First-principles data

Compound & Symmetry & Case & Theory & Result \\
\hline
GeMoSiTaTi$_2$ & Pm, no. 6 & +2.4% shear strain between [001] and [010] & DFT (PBEsol) & electronic density of states near the Fermi level (within about 0.4 eV) 0.685 states/eV per atom; E(ε) − E(0) 3.870 meV/atom; tangential stress 3.360 GPa \\
Cd$_4$HgMgSe$_4$Te$_2$ & Pmm2, no. 25 & at 6 GPa & HSE06 hybrid DFT & computed min. direct gap 1.380 eV \\
Au$_2$MgS$_2$Se$_2$Si & C2, no. 5 & - & r2SCAN meta-GGA & volume per atom 23.6 Å^3/atom \\
Pt-Ni-Mg compound Pt$_3$Ni$_3$Mg$_2$ & Pmmm, no. 47 & on the lattice of Pt3Ni3Zn2 & r2SCAN meta-GGA & nearest-neighbor distance averaged over all atoms 2.590 angstrom; average distance from the Mg site to its 12 nearest neighbors 2.647 angstrom \\